First-principles data

We ran HSE06 hybrid DFT on a (100)-oriented surface of Ru₄NiSi₅ (space group C2/m, monoclinic) (17.6 Å thick) and found that its near-Fermi-level density of states (DOS, window half-width ≈ 0.2 eV) is 0.317 states/eV per atom.
When BaAg2Ge2 (space group I4/mmm) is calculated with r2SCAN meta-GGA, the near-Fermi-level density of states (DOS, window half-width ≈ 0.2 eV) is 0.353 states/eV per atom.
When Ni₅Ge (space group C2/m, monoclinic) is calculated with HISS, the near-Fermi-level density of states (DOS, window half-width ≈ 0.2 eV) is 0.280 states/eV per atom, the spin polarization near the Fermi level is -20.30 % and the maximum site-projected spin moment is 0.917 μ_B.
When a sheet of SnMoS3Se (space group C2/m) (2 layers) is calculated with HSE06 hybrid DFT, the near-Fermi-level density of states (DOS, window half-width ≈ 0.2 eV) is 0.228 states/eV per atom.
We ran DFT (PBEsol) on V₄Pt (space group R3̄m, rhombohedral) and found that its near-Fermi-level density of states (DOS, window half-width ≈ 0.2 eV) is 1.013 states/eV per atom.
When bcc Na is calculated with HSE06 hybrid DFT, the near-Fermi-level density of states (DOS, window half-width ≈ 0.2 eV) is 0.407 states/eV per atom and the avg. Fermi velocity vF is 12.19 10⁵ m/s.
When a (100)-oriented surface of TaPt₂Ni (space group Pmmn, orthorhombic) (4.4 Å thick) is calculated with r2SCAN+rVV10, the near-Fermi-level density of states (DOS, window half-width ≈ 0.2 eV) is 0.894 states/eV per atom.
We ran optPBE-vdW on a sheet of TiSn2TaS8 (space group P2/m) (2 layers) (remark: doubtful: the cells may differ in a second way, such as a distortion that only some of them made, so their differences needn't come from the stated change) and found that its near-Fermi-level density of states (DOS, window half-width ≈ 0.2 eV) is 0.183 states/eV per atom.